Computed values

## wurtzite cadmium(II) selenide, ε_biax = +1.6% in the (0001) plane
DFT-PBEsol results
strain energy per atom: 3.283 meV atom⁻¹
mean in-plane stress σ∥ (positive = tensile): 1.296 GPa